First-principles data

monoclinic Y2MgPtW2O12 [#4] was studied in DFT (r2SCAN), where its shear modulus μ equals 88 GPa and its E-modulus equals 225 GPa. Within DFT (r2SCAN), CaCdHf2O6 [P21/m] is found to have a shear modulus μ of 94 GPa and an E-modulus of 240 GPa. Within r2SCAN+U, monoclinic Bi3CuO6 [#10] is found to have a shear modulus μ of 37 GPa and an E-modulus of 97 GPa. Within DFT (r2SCAN), trigonal Ni3ZnGa2 [#164] is found to have a shear modulus μ of 47 GPa and an E-modulus of 129 GPa. Rb6K2Na3InAl4F24 [R3m] was studied in DFT (r2SCAN), where its shear modulus μ equals 23 GPa and its E-modulus equals 60 GPa. Mg11Hf11TiAgB48 [P6/mmm] was studied in DFT (PBEsol), where its shear modulus μ equals 133 GPa and its E-modulus equals 324 GPa. Within r2SCAN+D4, triclinic Nb5Sb9Se20 [#1] is found to have a shear modulus μ of 11 GPa and an E-modulus of 30 GPa. ZrNbGa4 [C2/m] was studied in DFT (r2SCAN), where its shear modulus μ equals 71 GPa and its E-modulus equals 179 GPa. Within DFT (r2SCAN), orthorhombic NaHoSn2Se4 [#55] is found to have a shear modulus μ of 25 GPa and an E-modulus of 58 GPa. orthorhombic Cd2O(CO3) [#62] was studied in DFT (r2SCAN), where its shear modulus μ equals 23 GPa and its E-modulus equals 62 GPa. Within DFT (r2SCAN), tetragonal Ba5Tl3O [#129] is found to have a shear modulus μ of 15 GPa and an E-modulus of 36 GPa. Within DFT (r2SCAN), YScO3 [R-3] is found to have a shear modulus μ of 73 GPa and an E-modulus of 191 GPa. Within DFT (r2SCAN), Li8Sr8Mg2Ga8Al13SiN31 [P1] is found to have a shear modulus μ of 83 GPa and an E-modulus of 203 GPa. monoclinic TiVO4(OH) [#14] was studied in r2SCAN+U+rVV10, where its shear modulus μ equals 43 GPa and its E-modulus equals 106 GPa. GeNb2Mo2S8 [Imm2] was studied in r2SCAN+rVV10, where its shear modulus μ equals 48 GPa and its E-modulus equals 121 GPa. Within DFT (r2SCAN), trigonal zirconium ditelluride (ZrTe2) [#164] is found to have a shear modulus μ of 29 GPa and an E-modulus of 73 GPa. triclinic HfV9O25 [#2] was studied in r2SCAN+U, where its shear modulus μ equals 35 GPa and its E-modulus equals 79 GPa. orthorhombic Hf5Ru8In5 [#65] was studied in DFT (r2SCAN), where its shear modulus μ equals 81 GPa and its E-modulus equals 207 GPa. Sc3MgB4F [P3m1] was studied in DFT (r2SCAN), where its shear modulus μ equals 81 GPa and its E-modulus equals 197 GPa. Within r2SCAN+U, monoclinic ZnNiSi2O6 [#15] is found to have a shear modulus μ of 65 GPa and an E-modulus of 164 GPa. In8Ga3N11 [P21] was studied in DFT (r2SCAN), where its shear modulus μ equals 68 GPa and its E-modulus equals 179 GPa. Within r2SCAN+U, Na2Ca6Mn8Si15H3O42(BO3) [P1] is found to have a shear modulus μ of 48 GPa and an E-modulus of 123 GPa. orthorhombic BaHfZr5Pb [#63] was studied in DFT (r2SCAN), where its shear modulus μ equals 24 GPa and its E-modulus equals 62 GPa. 2H-YCuO2 [P63/mmc] was studied in DFT (r2SCAN), where its shear modulus μ equals 36 GPa and its E-modulus equals 100 GPa. Within DFT (r2SCAN), monoclinic K2InCr2VS8 [#12] is found to have a shear modulus μ of 18 GPa and an E-modulus of 48 GPa. Within DFT (r2SCAN), trigonal ZrSi2N4 [#164] is found to have a shear modulus μ of 82 GPa and an E-modulus of 193 GPa. Within DFT (r2SCAN), orthorhombic Hf2B3 [#63] is found to have a shear modulus μ of 214 GPa and an E-modulus of 490 GPa. Tb6InSi2 [Immm] was studied in DFT (r2SCAN), where its shear modulus μ equals 37 GPa and its E-modulus equals 93 GPa. orthorhombic magnesium tungstate (MgWO4) [#60] was studied in DFT (r2SCAN), where its shear modulus μ equals 64 GPa and its E-modulus equals 163 GPa. CuIn11W12O48 [C2/m] was studied in r2SCAN+U, where its shear modulus μ equals 87 GPa and its E-modulus equals 230 GPa. monoclinic Ba2Cu2HfTe5 [#12] was studied in DFT (r2SCAN), where its shear modulus μ equals 19 GPa and its E-modulus equals 50 GPa. Within DFT (r2SCAN), trigonal Os3AlSi2 [#164] is found to have a shear modulus μ of 135 GPa and an E-modulus of 351 GPa.